With r²SCAN, we obtain for a neutral missing Se atom (site 1 of 2) in BiKSe₂ in R3m (pure-element reservoirs, 28-atom supercell) a defect formation energy of 2.4 eV.
Calculations on a Si substitutional on As in Ag₃Rb₂FrAs₂ in R3̄m (1 of 8 replaced) with mBEEF yield a substitution energy of 2.4 eV.
Calculations on a (112̄0)-oriented slab of AlGa₂Ni₂ (film thickness ~8 Å, plane indexed on the ordered lattice, In replacing the outermost Al atoms) with GGA-PBEsol yield a mean distance to the nearest neighbour of 2.397 Å, a height between the outermost atoms of 6.903 Å and a distance from a replaced site to the nearest atom of the rest of the film of 2.530 Å.
Calculations on Nb2WS6 in C2/m with r²SCAN+D3(BJ) yield a volume of 19 Å³/atom.
Calculations on a 2D sheet of PdP₂S₆ in C2 (3L) with r²SCAN+D3(BJ) yield an ionization energy of 6.4 eV.
Calculations on an In substitutional on Zn (site 1 of 3) in Zn₂HgO₃ in Fdd2 (1 of 8 replaced) with HSE (remark: doubtful: it includes the strain energy of another functional's geometry) yield a substitution energy of -0.1 eV.
Calculations on Al2B3P4As in R3m with OFR2 (remark: doubtful: it includes the strain energy of another functional's geometry) yield an energy of formation of -0.3 eV/atom.
With r²SCAN, we obtain for a Mo substitutional on Cr (6-fold site) in AgCr₃O₈ in P1̄ (1 of 9 replaced) a net spin moment of the cell of 9 μB and a largest spin moment on one atom of 2.433 μB.
With HSE, we obtain for Sn₂Pd₈Pt in Immm a calculated band gap of 0.0 eV.
With LDA, we obtain for the Sc₂SiSe (001) surface in Cmcm (5.6 Å thin film) (remark: doubtful: it includes the strain energy of another functional's geometry) a surface energy of 1.5 J/m2.
Calculations on Ga₃NiFe₈ in P1̄ (intermediate pair) with r²SCAN yield a shortest distance between the two Ni atoms of 3.301 Å.
Calculations on MnNiSe4 in C2/m with HSE (remark: doubtful) yield a largest spin moment on one atom of 3.526 μB.